formula	space group	method	mean electron mass [m_e]	measured
orthorhombic Bi₂Se₃	Pnma	SCAN	0.27	Bi2Se3 (R-3m): electron mass = 0.155 m_e